Calculated properties

## gas-phase protolysis MoHCp(CO)3 + HCl → MoHCl(CO)3 + CpH
ωB97X-D3(BJ) results
Mo-Cl bond length in the first product (bond formed by the reaction): 2.29 Å
Mayer bond order (MBO) of the newly formed Mo–Cl bond in the first product: 0.92
Hirshfeld partial charge on the Mo atom of the first product: 0.42 e
r(H–C) for the bond formed in the second product: 1.11 Å
Mayer's bond order for the new hydrogen-carbon bond in the second-listed product: 0.92